Simulation summary

With HSE06 hybrid DFT, we obtain for K₃Pd(CN)₃ [P6̄2m] a calculated band gap of 2.9 eV.

With HSE06 hybrid DFT, we obtain for Sr2NI [R-3m] a calculated least direct gap of 2.89 eV.

Calculations on NiF₄ [Cmce] (spin polarisation off) with r2SCAN meta-GGA yield a density of 4.06 g/cm³, a cohesive energy of 3.15 eV/atom and a states at Fermi level of 0.582 per eV per atom.

With r2SCAN meta-GGA, we obtain for SrAlF₅ [P2₁2₁2₁] a calculated least direct gap of 8.48 eV.

With PBE force theorem, mean field, we obtain for TiFeCo2 [Fm-3m] (transition: Curie) a mean-field Curie temperature by the force theorem of 1418 K.

With r2SCANh, we obtain for Li₂MgHfO₄ [I4̄m2] a magnetic moment of 0.0 μB per atom.

Calculations on SrNiSi₃ [I4mm] with r2SCAN meta-GGA yield a density of 4.50 g/cm³, a cohesive energy of 4.54 eV/atom and a states at Fermi level of 0.31 per eV per atom.

With r2SCAN meta-GGA, we obtain for CuMn₄Ge₃O₁₂ [P1] a density of 5.66 g/cm³, an energy above competing phases of 67 meV/atom, a cohesive energy of 4.92 eV/atom and a states at Fermi level of 0.28 per eV per atom.